Relaxed structures from a DFT study of N on O's site next to W on In's site in InGaZnO4 (P2/m); Ga and Zn ordered in rows, on the In site with 6 O at a mean 2.19 Å and the O site with 1 Ga and 3 In at a mean 2.15 Å

They can include metastable forms, forms that only their symmetry keeps from distorting, and reference structures, such as a clean host or a free molecule. Many lattices were held, and may come from another functional. Learned potentials proposed many of the starting structures, and made any amorphous part.

A supercell with the defect (24 Ga, 23 In, 1 N, 95 O, 1 W and 24 Zn atoms, charge +1, net moment 1 μB), relaxed in HSE06:
168
Lattice="-6.6269 -7.6318 8.5523 -6.6422 7.5823 -8.6074 -3.3892 -9.5682 -8.6349" pbc="T T T"
O -9.964 -1.943 -14.941
Ga -8.341 -2.918 -14.738
O -13.353 -5.832 -12.825
O -6.702 -5.78 -12.787
O -8.357 -2.926 -12.799
O -10.004 -0.065 -12.802
O -10.007 -5.785 -12.685
O -11.652 -2.93 -12.691
O -8.296 2.824 -12.663
In -11.682 -4.85 -11.694
In -8.361 -4.827 -11.68
In -10.008 -1.976 -11.686
In -6.691 -1.963 -11.667
In -8.339 0.891 -11.675
O -11.713 -6.768 -10.69
O -6.722 -3.878 -10.664
O -8.366 -1.023 -10.678
O -8.369 -6.728 -10.554
O -10.015 -3.885 -10.573
Ga -15.004 -6.77 -8.653
Zn -11.681 -6.737 -8.703
Zn -5.046 -6.713 -8.671
Zn -6.695 -3.855 -8.68
Zn -8.337 -1.007 -8.698
Ga -6.726 -9.589 -8.605
Ga -8.377 -6.732 -8.612
Ga -10.021 -3.88 -8.641
Ga -5.033 -1.006 -8.587
Ga -6.68 1.844 -8.572
Ga -8.315 4.71 -8.585
O -13.396 -7.748 -8.478
O -6.765 -7.705 -8.414
O -8.417 -4.847 -8.402
O -10.044 -2.007 -8.443
O -6.702 3.735 -8.421
O -9.978 -7.655 -8.311
O -11.614 -4.798 -8.314
O -4.984 -4.772 -8.294
O -6.637 -1.917 -8.28
O -8.286 0.926 -8.282
O -11.663 -1.017 -6.555
O -13.369 -9.621 -6.48
O -6.736 -9.611 -6.476
O -15.021 -6.776 -6.499
O -8.393 -6.747 -6.456
O -9.959 -9.555 -6.371
O -10.049 -3.872 -6.42
O -3.395 -3.87 -6.435
O -13.25 -3.834 -6.358
O -5.053 -1.018 -6.416
O -6.709 1.84 -6.427
O -8.343 4.693 -6.445
O -11.608 -6.681 -6.348
O -4.961 -6.673 -6.348
O -6.615 -3.816 -6.331
O -8.279 -0.969 -6.307
O -9.924 1.886 -6.319
O -4.918 4.756 -6.299
Ga -8.344 -10.528 -6.171
Ga -9.996 -7.668 -6.164
Zn -11.675 -10.542 -6.089
Zn -5.032 -10.519 -6.059
Zn -13.316 -7.692 -6.091
Zn -6.683 -7.666 -6.08
Ga -3.353 -7.645 -6.131
Ga -11.641 -4.802 -6.149
Zn -8.336 -4.806 -6.085
Ga -5 -4.788 -6.145
Zn -9.989 -1.942 -6.089
Ga -6.657 -1.935 -6.13
Ga -8.31 0.914 -6.124
Zn -3.341 -1.933 -6.044
Zn -4.99 0.921 -6.035
Zn -6.638 3.775 -6.026
O -8.349 -10.531 -4.23
O -10.004 -7.675 -4.222
O -11.659 -4.794 -4.18
O -5.009 -4.792 -4.202
O -6.694 -1.933 -4.182
N -13.078 -1.842 -4.232
O -8.333 0.9 -4.172
O -9.995 -13.391 -4.113
O -11.643 -10.533 -4.105
O -13.288 -7.668 -4.105
O -6.654 -7.651 -4.096
O -8.316 -4.782 -4.093
O -10.105 -1.865 -4.05
O -3.308 -1.908 -4.051
O -11.612 0.744 -4.052
O -4.969 0.939 -4.046
W -11.785 -1.095 -3.225
In -11.67 -12.444 -3.101
In -8.35 -12.432 -3.114
In -10 -9.583 -3.104
In -6.683 -9.568 -3.098
In -11.646 -6.737 -3.092
In -8.332 -6.715 -3.11
In -5.013 -6.698 -3.085
In -13.29 -3.898 -3.063
In -9.966 -3.87 -3.076
In -6.66 -3.842 -3.092
In -3.345 -3.832 -3.079
In -5.007 -0.979 -3.061
In -8.338 -0.983 -3.044
In -1.696 -0.95 -3.009
In -9.965 1.836 -3.048
In -6.644 1.874 -3.047
In -3.332 1.893 -3.033
O -11.696 -14.37 -2.108
O -6.712 -11.49 -2.102
O -8.357 -8.629 -2.103
O -10.006 -5.781 -2.088
O -3.364 -5.743 -2.079
O -5.016 -2.897 -2.074
O -11.597 -2.793 -2.092
O -6.681 -0.042 -2.055
O -8.353 -14.356 -2.007
O -9.997 -11.488 -1.985
O -11.651 -8.635 -1.977
O -5.017 -8.602 -1.968
O -13.292 -5.778 -1.968
O -6.673 -5.745 -1.98
O -8.327 -2.889 -1.976
O -1.633 -2.848 -1.951
O -10.079 -0.109 -1.988
O -3.326 -0.013 -1.918
Zn -6.681 -11.48 -0.124
Zn -8.338 -8.608 -0.126
Zn -9.971 -5.773 -0.099
Zn -3.34 -5.731 -0.096
Zn -11.616 -2.899 -0.073
Zn -4.989 -2.885 -0.085
Zn -13.256 -0.057 -0.075
Zn -6.647 -0.026 -0.066
Ga -10.006 -11.489 -0.043
Ga -5.014 -8.599 -0.036
Ga -6.674 -5.75 -0.046
Ga -8.329 -2.901 -0.015
Ga -9.989 -0.06 -0.037
O -8.395 -12.471 0.149
O -9.961 -15.272 0.238
O -10.044 -9.605 0.167
O -11.691 -6.755 0.178
O -5.064 -6.705 0.157
O -6.716 -3.876 0.18
O -8.375 -1.02 0.153
O -1.709 -0.989 0.177
O -6.628 -9.535 0.269
O -8.258 -6.677 0.295
O -9.923 -3.836 0.272
O -3.272 -3.797 0.295
O -11.571 -0.979 0.335
O -4.937 -0.949 0.311
O -8.343 -2.909 2.135
O -6.68 -5.772 2.186
Ga -6.624 -9.532 2.349
O -8.246 -8.573 2.255
O -9.886 -5.725 2.267
O -4.913 -2.845 2.264
Zn -8.319 -12.421 2.506
Ga -8.276 -6.696 2.461
Zn -4.981 -6.689 2.517
Ga -9.932 -3.842 2.461
Zn -6.635 -3.828 2.53
Ga -3.303 -3.813 2.476
O -8.281 -6.719 4.429
In -6.636 -5.715 5.532
O -6.518 -7.667 6.514
